Within LC-ωPBE-D3(BJ)/SMD//B3LYP-D4, the aqueous cleavage of the Sn-O bond of Sn(CH3)(OH)2-OSn(OH)2CH3 (a cluster model of a tin-oxo resist) by OH⁻ (3 further explicit waters, etchant at 1 mol/L, hydrolysis) (remark: this method missed its lab check; the change with temperature is unreliable; rough, as its top isn't a saddle; the metal has fewer neighbors than in many solids, so may react far more easily than its film; the metal may hold too few waters; ωB97M-V's barriers on metals are below measured ones; forms with a further bridge, which can be much lower, were left out) is found to have a log10 of the Eyring rate per bond in s⁻¹ (80 °C, 1 mol/L of etchant) of 8.5.

H2SO4-assisted hydrolysis of the Si–N bond in the silicon nitride cluster model Si(NHSiH3)3-NH2 in aqueous solution (3 further explicit waters, etchant at 1 mol/L, its parts already together, associative path) was studied in r2SCAN-D4/SMD//B3LYP-D4 (remark: this method missed its lab check; the change with temperature is unreliable; ωB97M-V's Si-N barriers are far below those from measured etch rates), where its log10 of the Eyring rate per bond in s⁻¹ (80 °C, 1 mol/L of preassociated etchant) equals 7.1 and its log10 of the Eyring rate per bond in s⁻¹ (160 °C, 1 mol/L of preassociated etchant) equals 7.9.

Within LC-ωPBE-D3(BJ)/SMD//B3LYP-D4, the Si–O bond-breaking reaction of the SiO2 model cluster Si(OSiH3)2(OH)-OSiH3 with HF and H3PO4 in water (3 further explicit waters, etchant at 1 mol/L, its parts already together, associative path) (remark: this method missed its lab check; the change with temperature is unreliable) is found to have a log10 of the Eyring rate per bond in s⁻¹ (80 °C, 1 mol/L of preassociated etchant) of 1.2 and a log10 of the Eyring rate per bond in s⁻¹ (160 °C, 1 mol/L of preassociated etchant) of 1.3.

Within PBE0-D3(BJ)/SMD//B3LYP-D4, the wet-etch step in which HF in water breaks the Si-N bond of the SiCN cluster model Si(CH3)3-NHSiH3 (3 further explicit waters, etchant at 1 mol/L, associative path) (remark: this method missed its lab check; the change with temperature is unreliable; ωB97M-V's Si-N barriers are far below those from measured etch rates) is found to have a log10 of the Eyring rate per bond in s⁻¹ (80 °C, 1 mol/L of etchant) of 4.5.

Within ωB97M-V/C-PCM//B3LYP-D4, the aqueous-phase breaking of the Si-Cl bond of Si(OH)3-Cl by the F⁻ ion (3 further explicit waters, etchant at 1 mol/L, associative path) (remark: this method missed its lab check; the change with temperature is unreliable) is found to have a log10 of the Eyring rate per bond in s⁻¹ (80 °C, 1 mol/L of etchant) of 8.4.

the wet-etch step in which HF in water breaks the Y-O bond of the Y2O3 cluster model YF2(H2O)-OY(OH)2(H2O) (3 further explicit waters, etchant at 1 mol/L, a path on which the metal first binds the new group) was studied in ωB97M-V/C-PCM//B3LYP-D4 (remark: this method missed its lab check; the change with temperature is unreliable; the metal has fewer neighbors than in many solids, so may react far more easily than its film; the metal may hold too few waters; ωB97M-V's barriers on metals are below measured ones; forms with a further bridge, which can be much lower, were left out), where its log10 of the Eyring rate per bond in s⁻¹ (80 °C, 1 mol/L of etchant) equals 0.9.

Within LC-ωPBE-D3(BJ)/SMD//B3LYP-D4, the oxidation of the Ge–Si bond in Ge(OSiH3)2(SiH3)-SiH3 (a cluster model of native-oxide-covered SiGe) by aqueous H2O2 (3 further explicit waters, etchant at 1 mol/L, multistep oxidation) (remark: this method missed its lab check; the change with temperature is unreliable; ωB97M-V's barriers for Ge and SiGe are far above those from measured etch rates) is found to have a log10 of the Eyring rate per bond in s⁻¹ (80 °C, 1 mol/L of etchant) of -5.6.

Within LC-ωPBE-D3(BJ)/SMD//B3LYP-D4, the aqueous cleavage of the Si-N bond of Si(OSi(OH)3)(OH)2-NHSiH3 (a cluster model of nitride with silica on it) by H3PO4 (3 further explicit waters, etchant at 1 mol/L, associative path) (remark: this method missed its lab check; the change with temperature is unreliable; ωB97M-V's Si-N barriers are far below those from measured etch rates) is found to have a log10 of the Eyring rate per bond in s⁻¹ (80 °C, 1 mol/L of etchant) of 6.7 and a log10 of the Eyring rate per bond in s⁻¹ (160 °C, 1 mol/L of etchant) of 5.6.

Within PBE0-D3(BJ)/SMD//B3LYP-D4, the Si–N bond-breaking reaction between H2PO4⁻ and a cluster mimicking silicon nitride (Si(NH2)3-N(SiH3)2) under aqueous conditions (3 further explicit waters, etchant at 1 mol/L, associative path) (remark: this method missed its lab check; the change with temperature is unreliable; probably overstates the barrier, as another protonated group would leave first; ωB97M-V's Si-N barriers are far below those from measured etch rates) is found to have a log10 of the Eyring rate per bond in s⁻¹ (80 °C, 1 mol/L of etchant) of 4.8 and a log10 of the Eyring rate per bond in s⁻¹ (160 °C, 1 mol/L of etchant) of 4.8.

the Si–O bond-breaking reaction of the SiO2 model cluster Si(OH)3-OSi(OH)3 with HF and H3PO4 in water (3 further explicit waters, etchant at 1 mol/L, its parts already together, associative path) was studied in LC-ωPBE-D3(BJ)/SMD//B3LYP-D4 (remark: this method missed its lab check; the change with temperature is unreliable), where its log10 of the Eyring rate per bond in s⁻¹ (80 °C, 1 mol/L of preassociated etchant) equals 1.7 and its log10 of the Eyring rate per bond in s⁻¹ (160 °C, 1 mol/L of preassociated etchant) equals 1.4.

the aqueous cleavage of the In-N bond of [In(OH)3-NH2]⁻ (a cluster model of InN in an alkali) by HF (3 further explicit waters, etchant at 1 mol/L, a path on which the metal first binds the new group) was studied in r2SCAN-D4/SMD//B3LYP-D4 (remark: this method missed its lab check; the change with temperature is unreliable; the metal has fewer neighbors than in many solids, so may react far more easily than its film; the metal may hold too few waters; ωB97M-V's barriers on metals are below measured ones), where its log10 of the Eyring rate per bond in s⁻¹ (80 °C, 1 mol/L of etchant) equals 6.8.

the aqueous cleavage of the In-P bond of InCl2(H2O)-PH2 (a cluster model of InP) by acid hydrolysis with H3O⁺ (3 further explicit waters, etchant at 1 mol/L, hydrolysis) was studied in r2SCAN-D4/SMD//B3LYP-D4 (remark: this method missed its lab check; the change with temperature is unreliable; the metal has fewer neighbors than in many solids, so may react far more easily than its film; the metal may hold too few waters; ωB97M-V's barriers on metals are below measured ones), where its log10 of the Eyring rate per bond in s⁻¹ (80 °C, 1 mol/L of etchant) equals 1.9 and its log10 of the Eyring rate per bond in s⁻¹ (160 °C, 1 mol/L of etchant) equals 2.0.

Si-N bond breaking in silicon nitride (modeled by the cluster Si(NH2)2F-NHSiH3) by an aqueous etchant of HF plus H3PO4 (3 further explicit waters, etchant at 1 mol/L, its parts already together, associative path) was studied in PBE0-D3(BJ)/SMD//B3LYP-D4 (remark: this method missed its lab check; the change with temperature is unreliable; probably overstates the barrier, as another protonated group would leave first; ωB97M-V's Si-N barriers are far below those from measured etch rates), where its log10 of the Eyring rate per bond in s⁻¹ (80 °C, 1 mol/L of preassociated etchant) equals 7.1 and its log10 of the Eyring rate per bond in s⁻¹ (160 °C, 1 mol/L of preassociated etchant) equals 8.3.

hydrolysis of the Hf–N bond by liquid water in the Hf(OH)3-NHHf(OH)3 cluster model of an oxidized hafnium nitride surface (3 further explicit waters, in pure water, hydrolysis) was studied in ωB97M-V/C-PCM//B3LYP-D4 (remark: this method missed its lab check; the change with temperature is unreliable; the metal has fewer neighbors than in many solids, so may react far more easily than its film; the metal may hold too few waters; ωB97M-V's barriers on metals are below measured ones; forms with a further bridge, which can be much lower, were left out), where its log10 of the Eyring rate per bond in s⁻¹ (80 °C, in pure water) equals 6.1 and its log10 of the Eyring rate per bond in s⁻¹ (160 °C, in pure water) equals 7.5.

Within r2SCAN-D4/SMD//B3LYP-D4, the Si–Ge bond oxidation reaction between SiH2(GeH3)-GeH3 (cluster representation of SiGe) and the aqueous H2O2/HF system (3 further explicit waters, etchant at 1 mol/L, its parts already together, one-step oxidation) (remark: this method missed its lab check; the change with temperature is unreliable; ωB97M-V's barriers for Ge and SiGe are far above those from measured etch rates) is found to have a log10 of the Eyring rate per bond in s⁻¹ (80 °C, 1 mol/L of preassociated etchant) of -0.5.

the Si-N bond-breaking reaction of the SiON model cluster Si(OSiH3)2(OH)-NHSiH3 by acid hydrolysis with H3O⁺ as the aqueous etchant (3 further explicit waters, etchant at 1 mol/L, associative path) was studied in PBE0-D3(BJ)/SMD//B3LYP-D4 (remark: this method missed its lab check; the change with temperature is unreliable; ωB97M-V's Si-N barriers are far below those from measured etch rates), where its log10 of the Eyring rate per bond in s⁻¹ (80 °C, 1 mol/L of etchant) equals 3.2 and its log10 of the Eyring rate per bond in s⁻¹ (160 °C, 1 mol/L of etchant) equals 3.1.

Within LC-ωPBE-D3(BJ)/SMD//B3LYP-D4, the aqueous cleavage of the Ge-O bond of GeF3-OGe(OH)3 (a cluster model of GeO2) by HF2⁻ (3 further explicit waters, etchant at 1 mol/L, associative path) (remark: this method missed its lab check; the change with temperature is unreliable) is found to have a log10 of the Eyring rate per bond in s⁻¹ (80 °C, 1 mol/L of etchant) of 6.0.

the reaction of the silicon oxynitride model cluster Si(NHSiH3)(OSiH3)(OH)-NHSiH3 with H3PO4 in water to break the Si–N bond (3 further explicit waters, etchant at 1 mol/L, associative path) was studied in PBE0-D3(BJ)/SMD//B3LYP-D4 (remark: this method missed its lab check; the change with temperature is unreliable; ωB97M-V's Si-N barriers are far below those from measured etch rates), where its log10 of the Eyring rate per bond in s⁻¹ (80 °C, 1 mol/L of etchant) equals 4.2 and its log10 of the Eyring rate per bond in s⁻¹ (160 °C, 1 mol/L of etchant) equals 3.6.

F⁻-induced Si–Ge bond scission in the SiGe model cluster SiH(GeH3)(OH)-GeH3 in water (3 further explicit waters, etchant at 1 mol/L, associative path) was studied in LC-ωPBE-D3(BJ)/SMD//B3LYP-D4 (remark: this method missed its lab check; the change with temperature is unreliable; ωB97M-V's barriers for Ge and SiGe are far above those from measured etch rates), where its log10 of the Eyring rate per bond in s⁻¹ (80 °C, 1 mol/L of etchant) equals 2.1.

Within r2SCAN-D4/SMD//B3LYP-D4, Si-H cleavage by H2O(l) in Si(SiH3)F2-H (cluster model for Si) (3 further explicit waters, in pure water, associative path) (remark: this method missed its lab check; the change with temperature is unreliable) is found to have a log10 of the Eyring rate per bond in s⁻¹ (80 °C, in pure water) of 5.8 and a log10 of the Eyring rate per bond in s⁻¹ (160 °C, in pure water) of 5.7.

the aqueous cleavage of the Si-Si bond of SiF-Si across the dimer of a nine-atom cage cut from Si(100) and capped with H (a cluster model of silicon) by F⁻ (3 further explicit waters, etchant at 1 mol/L, associative path) was studied in LC-ωPBE-D3(BJ)/SMD//B3LYP-D4 (remark: this method missed its lab check; the change with temperature is unreliable), where its log10 of the Eyring rate per bond in s⁻¹ (80 °C, 1 mol/L of etchant) equals 2.1.

the aqueous cleavage of the Si-C bond of Si(OH)3-CH=CH2 (a cluster model of a low-k film, as made or after a plasma) by F⁻ (3 further explicit waters, etchant at 1 mol/L, associative path) was studied in PBE0-D3(BJ)/SMD//B3LYP-D4 (remark: this method missed its lab check; the change with temperature is unreliable), where its log10 of the Eyring rate per bond in s⁻¹ (80 °C, 1 mol/L of etchant) equals -9.6.

the aqueous oxidation of the Ge-H bond of GeH(GeH3)2-H (a cluster model of germanium) by H2O2 with F⁻ (3 further explicit waters, etchant at 1 mol/L, its parts already together, one-step oxidation) was studied in ωB97M-V/C-PCM//B3LYP-D4 (remark: this method missed its lab check; the change with temperature is unreliable; B3LYP-D4 and ωB97M-V disagree, so the saddle may be misplaced; probably too high, as this functional overestimates saddles with a long O-O bond; ωB97M-V's barriers for Ge and SiGe are far above those from measured etch rates), where its log10 of the Eyring rate per bond in s⁻¹ (80 °C, 1 mol/L of preassociated etchant) equals -13.6.

Within LC-ωPBE-D3(BJ)/SMD//B3LYP-D4, Ge(OH)3-OSi(OH)3 + H2O (aqueous Ge–O cleavage, SiGe oxide cluster model) (3 further explicit waters, in pure water, associative path) (remark: this method missed its lab check; the change with temperature is unreliable) is found to have a log10 of the Eyring rate per bond in s⁻¹ (80 °C, in pure water) of 3.3 and a log10 of the Eyring rate per bond in s⁻¹ (160 °C, in pure water) of 3.0.

the aqueous cleavage of the Si-Si bond of Si(SiH3)2F-SiH3 (a cluster model of silicon) by HF2⁻ (3 further explicit waters, etchant at 1 mol/L, associative path) was studied in LC-ωPBE-D3(BJ)/SMD//B3LYP-D4 (remark: this method missed its lab check; the change with temperature is unreliable; B3LYP-D4 and ωB97M-V disagree, so the saddle may be misplaced), where its log10 of the Eyring rate per bond in s⁻¹ (80 °C, 1 mol/L of etchant) equals -2.9.

Within PBE0-D3(BJ)/SMD//B3LYP-D4, Ge–Ge oxidation in Ge(GeH3)F2–GeH3 (Ge cluster model) by CH3CO3H(aq) (3 further explicit waters, etchant at 1 mol/L, multistep oxidation) (remark: this method missed its lab check; the change with temperature is unreliable; ωB97M-V's barriers for Ge and SiGe are far above those from measured etch rates) is found to have a log10 of the Eyring rate per bond in s⁻¹ (80 °C, 1 mol/L of etchant) of -2.9.

the aqueous cleavage of the Si-N bond of Si(NH2)2F-NH2 (a cluster model of silicon nitride) by HF with H3O⁺ (3 further explicit waters, etchant at 1 mol/L, its parts already together, associative path) was studied in PBE0-D3(BJ)/SMD//B3LYP-D4 (remark: this method missed its lab check; the change with temperature is unreliable; a lower path may exist; ωB97M-V's Si-N barriers are far below those from measured etch rates), where its log10 of the Eyring rate per bond in s⁻¹ (80 °C, 1 mol/L of preassociated etchant) equals 4.6.

Within PBE0-D3(BJ)/SMD//B3LYP-D4, the aqueous cleavage of the Si-C bond of SiF3-CH3 (a cluster model of a low-k organosilicate) by HF (6 further explicit waters, etchant at 1 mol/L, associative path) (remark: this method missed its lab check; the change with temperature is unreliable) is found to have a log10 of the Eyring rate per bond in s⁻¹ (80 °C, 1 mol/L of etchant) of -11.2.

Within LC-ωPBE-D3(BJ)/SMD//B3LYP-D4, the aqueous-phase breaking of the Si-H bond of Si(OH)3-H by the F⁻ ion (3 further explicit waters, etchant at 1 mol/L, associative path) (remark: this method missed its lab check; the change with temperature is unreliable) is found to have a log10 of the Eyring rate per bond in s⁻¹ (80 °C, 1 mol/L of etchant) of -1.1.

Within LC-ωPBE-D3(BJ)/SMD//B3LYP-D4, the oxidation by CH3COOOH in aqueous solution of the Si–Ge bond in SiGe under native oxide (modeled as a Si(OSiH3)2(GeH3)-GeH3 cluster) (3 further explicit waters, etchant at 1 mol/L, multistep oxidation) (remark: this method missed its lab check; the change with temperature is unreliable; ωB97M-V's barriers for Ge and SiGe are far above those from measured etch rates) is found to have a log10 of the Eyring rate per bond in s⁻¹ (80 °C, 1 mol/L of etchant) of -2.9.

Nb–N bond scission by HCl(aq) in the NbO(OH)2-NHNbO(OH)2 cluster model of an oxidized Nb nitride surface (3 further explicit waters, etchant at 1 mol/L, its parts already together, a path on which the metal first binds the new group) was studied in LC-ωPBE-D3(BJ)/SMD//B3LYP-D4 (remark: this method missed its lab check; the change with temperature is unreliable; rough, as its top isn't a saddle; the metal has fewer neighbors than in many solids, so may react far more easily than its film; the metal may hold too few waters; ωB97M-V's barriers on metals are below measured ones; forms with a further bridge, which can be much lower, were left out), where its log10 of the Eyring rate per bond in s⁻¹ (80 °C, 1 mol/L of preassociated etchant) equals 7.9.

Within PBE0-D3(BJ)/SMD//B3LYP-D4, aqueous-phase Si–N bond scission by HF + H3O⁺ in the SiCN model cluster Si(CH3)2(NH2)-NHSiH3 (3 further explicit waters, etchant at 1 mol/L, its parts already together, associative path) (remark: this method missed its lab check; the change with temperature is unreliable; ωB97M-V's Si-N barriers are far below those from measured etch rates) is found to have a log10 of the Eyring rate per bond in s⁻¹ (80 °C, 1 mol/L of preassociated etchant) of 7.9.